Simulation summary

a-In-Zn-O (cation ratio In:Zn = 1:5), nearest metal to an H on metal at an O vacancy holding two H (charge 0); HSE06 ΔSCF on r2SCAN geometries (remark: not checked against measurements; a learned potential made the glass); average Zn 2p binding energy shift for 10 sites occupied by Zn, with respect to the Zn average in the defect-free film: 0.25 eV; lowest Zn 2p binding energy shift among 10 Zn sites with respect to the Zn average in the defect-free film: -0.23 eV; Zn 2p BE shift vs. the defect-free film's Zn mean (highest of 10 sites occupied by Zn): 0.99 eV; intersite spread in the chemical shift of the Zn 2p photoelectron binding energy (1σ, restricted to the 10 sites where that atom is Zn): 0.36 eV
nickel disilicide [Fm-3m, no. 225], randomly distributed F_Si substitutional defects, concentration 9% on the silicon sublattice, 5.8 per 100 sites overall; DFT (PBEsol) (remark: many defects may have changed form on relaxing; not fully relaxed); minimum interatomic distance r_min for F-F pairs: 2.26 Å; closest F···Ni contact: 1.91 Å; closest F···Si contact: 1.65 Å; minimum interatomic distance r_min for Ni-Ni pairs: 3.35 Å; closest Ni···Si contact: 2.12 Å; minimum interatomic distance r_min for Si-Si pairs: 2.47 Å